PET-OMat-S+D3(BJ) (machine-learned potential) predicts that orthorhombic GeS2 (germanium disulphide) (Ibam) (biaxial ε∥ = +1.2%, (001) plane) (remark: doubtful: it relaxed to a cell whose proportions differ from the given one's by over 8%) has an elastic strain energy of 0.592 meV atom⁻¹ and an average in-plane normal stress (+ tensile, − compressive) of 0.281 GPa.
MACE-MPA-0 (machine-learned potential) predicts that cubic Nb6InGa (Pm-3) has a formation energy from the elements of -0.09 eV per atom.
PBE+D3(BJ) gives trigonal Sn2SSe3 (P-3m1) ([1-100] axis strained uniaxially by -2%) an average strain perpendicular to the loading direction of 0.633 %.
DFT (LDA) predicts that tetragonal perovskite barium metatitanate has a computed smallest direct gap of 2.022 eV. Measurements on it find a smallest direct gap of 3.05 eV (tetragonal, single crystal, 298 K, from k^2 extrapolation, optical absorption edge).
DFT (LDA) predicts that trigonal Pb6C5Ge (P3m1) has a DOS within ~0.4 eV of EF of 0.165 states/eV per atom.
PET-OMat-S (machine-learned potential) predicts that tetragonal CoAg3Cu2 (P4mm) (remark: without LO-TO splitting) has a highest phonon wavenumber at q = 0 (without LO–TO splitting) of 227 cm⁻¹.
DFT-PBE gives hexagonal InGaO3 (P6_3/mmc) a formation energy from the elements of -1.66 eV per atom.
vdW-DF-C09 predicts that cubic perovskite rubidium cadmium trichloride (same cell size and shape as CsCdCl3) (remark: without LO-TO splitting) has a highest phonon wavenumber at q = 0 (without LO–TO splitting) of 245 cm⁻¹.
DFT (LDA) predicts that In4Se3S (P-6m2) (remark: doubtful: the gap is so narrow that the bands may be inverted) has a reciprocal of the direction-averaged inverse hole effective mass of 0.072 m_0.
SevenNet-l3i5 (machine-learned potential) gives orthorhombic MgCdS2O8 (Amm2) a B0 of 58 GPa.
PET-OMat-S (machine-learned potential) gives orthorhombic CoNi4Si10 (Immm) (biaxial ε∥ = +1.2%, (001) plane) an elastic strain energy of 2.500 meV atom⁻¹ and an average in-plane normal stress (+ tensile, − compressive) of 2.452 GPa.
DFT-PBEsol predicts that monoclinic YSc2N3 (P2_1/m) has an E − E(P2/m ordering) of -17.33 meV atom⁻¹.